crystal  space group  theory  remark  result
Mg3WN4  I-42m  G0W0 with the Bethe-Salpeter equation (from r2SCAN)  -  lowest direct exciton energy (G0W0+BSE) 4.42 eV; calculated electron–hole binding energy counted in the optical gap E_opt 0.48 eV
Li2MgBr4  Fmmm  G0W0 with the Bethe-Salpeter equation (from r2SCAN)  -  lowest direct exciton energy (G0W0+BSE) 5.91 eV; calculated electron–hole binding energy counted in the optical gap E_opt 0.90 eV
Ca2Ti3O8  C2/m  G0W0 with the Bethe-Salpeter equation (from r2SCAN)  -  lowest direct exciton energy (G0W0+BSE) 4.21 eV; calculated electron–hole binding energy counted in the optical gap E_opt 0.86 eV
LiYH₄  Pban  G0W0 with the Bethe-Salpeter equation (from r2SCAN)  -  lowest direct exciton energy (G0W0+BSE) 4.11 eV; calculated electron–hole binding energy counted in the optical gap E_opt 0.57 eV
Zr₃O₃N₂  Cmcm  G0W0 with the Bethe-Salpeter equation (from r2SCAN)  -  lowest direct exciton energy (G0W0+BSE) 4.13 eV; calculated electron–hole binding energy counted in the optical gap E_opt 0.43 eV
Mg₂Au₃SbO₆  C2/m  G0W0 with the Wannier-Mott model (from r2SCAN)  with the binding by the Wannier-Mott model  lowest direct exciton energy (G0W0+BSE) 1.80 eV
chalcopyrite LiGaTe2  I-42d  G0W0 with the Wannier-Mott model (from r2SCAN)  with the binding by the Wannier-Mott model  lowest direct exciton energy (G0W0+BSE) 2.99 eV
LiTiWSbO₈  P4̄2₁m  G0W0 with the Bethe-Salpeter equation (from r2SCAN)  -  lowest direct exciton energy (G0W0+BSE) 3.34 eV
O3-NaScO₂  R3̄m  G0W0 with the Bethe-Salpeter equation (from r2SCAN)  -  lowest direct exciton energy (G0W0+BSE) 6.37 eV; calculated electron–hole binding energy counted in the optical gap E_opt 1.24 eV